Calculated properties

According to LDA, 4-layer GaS in the AbbA-BccB-AbbA-BaaB stacking order (site order: bottom to top, uppercase = anion) (remark: not checked against measurements) has a mean electrostatic potential at layer 2's atoms minus layer 1's (from the bottom) of -18.4 mV, a mean electrostatic potential at layer 3's atoms minus layer 2's (from the bottom) of 24.8 mV and a mean electrostatic potential at layer 4's atoms minus layer 3's (from the bottom) of -6.3 mV.
According to LDA, 6L WSe$_2$ (AbA/CaC/AbA/BcB/AbA/BcB) (site order: bottom to top, uppercase = anion) (remark: not checked against measurements) has a mean electrostatic potential at layer 2's atoms minus layer 1's (from the bottom) of 76.5 mV, a mean electrostatic potential at layer 3's atoms minus layer 2's (from the bottom) of -64.0 mV, a mean electrostatic potential at layer 4's atoms minus layer 3's (from the bottom) of -62.7 mV, a mean electrostatic potential at layer 5's atoms minus layer 4's (from the bottom) of 61.1 mV and a mean electrostatic potential at layer 6's atoms minus layer 5's (from the bottom) of -76.4 mV.
At the LDA level, 6L WS$_2$ (AbA BcB AbA BcB CaC AbA) (site order: bottom to top, uppercase = anion) (remark: not checked against measurements) shows a mean electrostatic potential at layer 2's atoms minus layer 1's (from the bottom) of -65.9 mV, a mean electrostatic potential at layer 3's atoms minus layer 2's (from the bottom) of 76.7 mV, a mean electrostatic potential at layer 4's atoms minus layer 3's (from the bottom) of -77.9 mV, a mean electrostatic potential at layer 5's atoms minus layer 4's (from the bottom) of -78.6 mV and a mean electrostatic potential at layer 6's atoms minus layer 5's (from the bottom) of -91.4 mV.
According to rev-vdW-DF2 with spin-orbit coupling, a 6-layer stack of BN in Ab Ca Ab Ca Ab Bc stacking (sites lettered from the bottom, anions in capitals) (remark: not checked against measurements) has a mean electrostatic potential at layer 2's atoms minus layer 1's (from the bottom) of -102.8 mV, a mean electrostatic potential at layer 3's atoms minus layer 2's (from the bottom) of 132.1 mV, a mean electrostatic potential at layer 4's atoms minus layer 3's (from the bottom) of -130.8 mV, a mean electrostatic potential at layer 5's atoms minus layer 4's (from the bottom) of 134.7 mV and a mean electrostatic potential at layer 6's atoms minus layer 5's (from the bottom) of 108.0 mV.
According to optB86b-vdW, a 5-layer stack of InSe in AbbA BccB CaaC AbbA CaaC stacking (site order: bottom to top, uppercase = anion) (remark: not checked against measurements) has a mean electrostatic potential at layer 2's atoms minus layer 1's (from the bottom) of 12.1 mV, a mean electrostatic potential at layer 3's atoms minus layer 2's (from the bottom) of -4.9 mV, a mean electrostatic potential at layer 4's atoms minus layer 3's (from the bottom) of -10.5 mV and a mean electrostatic potential at layer 5's atoms minus layer 4's (from the bottom) of -8.7 mV.